| Compound | Functional | Remark | Result |
|---|---|---|---|
| gas-phase reaction CH2CHNCCH2 → CH2CN + CH2CH | RPBE//PBE0-D3(BJ) | not checked against measurements | molar reaction enthalpy at 298 K 260.7 kJ mol⁻¹ |
| gas-phase ligand exchange via proton transfer PtF₆ + (CH₃)₃CNH₂ → Pt((CH₃)₃CNH)F₅ + HF | r2SCAN-D4//ωB97X-D3(BJ) | the same calculation in ωB97M-V missed its lab check on transition metals' reaction enthalpies; a species has a lower, rearranged form; strong spin-orbit coupling is left out; a species is a high-lying triplet, not what would really form | ΔH of reaction at 298 K -206.4 kJ mol⁻¹ |
| gas-phase abstraction Ti(CH3CH(CH3)O)4 + OH → Ti(CH3CH(CH2)O)(CH3CH(CH3)O)3 + H2O | ωB97M-V//ωB97X-D3(BJ) | this method missed its lab check on transition metals' reaction enthalpies | ΔH of reaction at 298 K -60.1 kJ mol⁻¹; ΔG_rxn (100 °C, 1 bar) -65.4 kJ mol⁻¹; ΔG_rxn (200 °C, 1 bar) -67.1 kJ mol⁻¹; ΔG_rxn (300 °C, 1 bar) -68.9 kJ mol⁻¹; ΔG_rxn (400 °C, 1 bar) -70.8 kJ mol⁻¹ |
| gas-phase abstraction Ru(CH3)Cp(CO)2 + CH3 → Ru(CH2)Cp(CO)2 + CH4 | r2SCAN-D4//ωB97X-D3(BJ) | the same calculation in ωB97M-V missed its lab check on transition metals' reaction enthalpies | ΔH of reaction at 298 K -22.9 kJ mol⁻¹ |
| the gas-phase oxidative addition Rh(EtCp) + CH4 → RhH(EtCp)(CH3) | PBE0-D3(BJ)//ωB97X-D3(BJ) | the same calculation in ωB97M-V missed its lab check on transition metals' reaction enthalpies | ΔH of reaction at 298 K -64.1 kJ mol⁻¹ |
| the gas-phase oxidative addition IrCp(CO) + Cl2 → IrCpCl2(CO) | CCSD(T)//ωB97X-D3(BJ) | the same calculation in ωB97M-V missed its lab check on transition metals' reaction enthalpies; strong spin-orbit coupling is left out | ΔH of reaction at 298 K -414.8 kJ mol⁻¹ |
| gas-phase ligand-exchange reaction RhCl₃ + Ga(CH₃)₃ → Rh(CH₃)Cl₂ + Ga(CH₃)₂Cl | PW6B95-D3(BJ)//ωB97X-D3(BJ) | not checked against measurements; a ground state's spin is unsure | ΔH of reaction at 298 K -141.4 kJ mol⁻¹ |
| In(CH₃)₃ + H₂O₂ → In(CH₃)₂(OOH) + CH₄ (gas-phase protonolysis) | r2SCAN-D4//ωB97X-D3(BJ) | - | ΔH of reaction at 298 K -93.3 kJ mol⁻¹ |
| HfI₄ + SiF₂ → Hf(SiF₂I)I₃ (insertion, gas phase) | PW6B95-D3(BJ)//ωB97X-D3(BJ) | the same calculation in ωB97M-V missed its lab check on transition metals' reaction enthalpies; the bond is only partly broken in the product | ΔH of reaction at 298 K -47.6 kJ mol⁻¹ |
| gas-phase formation of Nb(SiCl₃)Br₄ and HBr from NbBr₅ and SiHCl₃ by silylation | ωB97M-V//ωB97X-D3(BJ) | not checked against measurements; an atom bridges the metal and another atom in the product | ΔH of reaction at 298 K 85.8 kJ mol⁻¹; ΔG_rxn (100 °C, 1 bar) 93.5 kJ mol⁻¹; ΔG_rxn (200 °C, 1 bar) 96.3 kJ mol⁻¹; ΔG_rxn (300 °C, 1 bar) 99.0 kJ mol⁻¹; ΔG_rxn (400 °C, 1 bar) 101.7 kJ mol⁻¹ |
| In(CH₃)₂F + HF → In(CH₃)F₂ + CH₄ (gas-phase protonolysis) | r2SCAN-D4//ωB97X-D3(BJ) | - | ΔH of reaction at 298 K -86.6 kJ mol⁻¹ |
| the gas-phase ligand exchange GaF3 + GeH4 → GaHF2 + GeH3F | PW6B95-D3(BJ)//ωB97X-D3(BJ) | not checked against measurements | ΔH of reaction at 298 K -3.1 kJ mol⁻¹ |
| abstraction reaction Al(C₂H₅)₃ + H → Al(CH₃CH)(C₂H₅)₂ + H₂ in the gas phase | r2SCAN-D4//ωB97X-D3(BJ) | - | ΔH of reaction at 298 K -62.1 kJ mol⁻¹ |
| the gas-phase ligand exchange GeH4 + SiCl4 → GeH3Cl + SiHCl3 | PBE0-D3(BJ)//ωB97X-D3(BJ) | not checked against measurements | ΔH of reaction at 298 K 21.0 kJ mol⁻¹ |
| the gas-phase protolysis Hf(CH3O)(OH)3 + H2O → Hf(OH)4 + CH3OH | CCSD(T)//ωB97X-D3(BJ) | the same calculation in ωB97M-V missed its lab check on transition metals' reaction enthalpies | ΔH of reaction at 298 K 10.9 kJ mol⁻¹ |
| gas-phase ligand-exchange reaction SiH₂Br₂ + AlH₃ → SiH₃Br + AlH₂Br | r2SCAN-D4//ωB97X-D3(BJ) | not checked against measurements | ΔH of reaction at 298 K -76.7 kJ mol⁻¹ |